Crystal & Symmetry & Case & Functional & Remark & E$_{surf}$ [J m⁻²] \\
\hline
Cd$_{2}$Zn$_{2}$Se$_{3}$Te (11$\bar{2}$0) surface & R3m & thickness t = 10.5 Å & DFT-PBEsol & - & 0.32 \\
Ag$_{2}$AlBSe$_{4}$ (100) surface & I$\bar{4}$ & thickness t = 14.4 Å & DFT (r2SCAN) & doubtful: it includes the strain energy of another functional's geometry & 0.65 \\
BaSI (010) surface & C2/m & thickness t = 9.5 Å & HSEsol+SOC & doubtful: it includes the strain energy of another functional's geometry & 0.28 \\
MgLaZn$_{2}$In (100) surface & I$\bar{4}$m2 & thickness t = 8.8 Å & DFT-PBEsol & - & 1.12 \\
TiAuAl (110) surface & F$\bar{4}$3m & thickness t = 10.7 Å & PET-OMAD-S (machine-learned potential) & - & 1.86 \\
TaCu$_{2}$ (11$\bar{2}$0) surface & P6/mmm & thickness t = 6.3 Å & DFT-PBEsol & - & 2.52 \\
Rh2Zn4GeSi & P-6m2 & (11-20) surface, 6.1 Å film & r²SCAN+SOC & doubtful: it includes the strain energy of another functional's geometry & 1.38 \\
BaZnOS (100) surface & Pca2$_{1}$ & thickness t = 12.5 Å & SevenNet-l3i5 (machine-learned potential) & - & 0.32 \\
LaO$_{2}$ (010) surface & P$\bar{1}$ & thickness t = 12.7 Å & hybrid DFT (HSE06) & doubtful: it includes the strain energy of another functional's geometry & 0.48 \\
Pb$_{4}$S$_{2}$SeTe (100) surface & C2/m & thickness t = 14.0 Å & DFT (LDA) & doubtful: it includes the strain energy of another functional's geometry & 0.70 \\
HfRhPtIn (100) surface & I$\bar{4}$m2 & thickness t = 4.2 Å & DFT-PBEsol & - & 1.73 \\
Zn$_{3}$Se$_{2}$Te (010) surface & Cc & thickness t = 12.3 Å & DFT (LDA) & doubtful: it includes the strain energy of another functional's geometry & 0.45 \\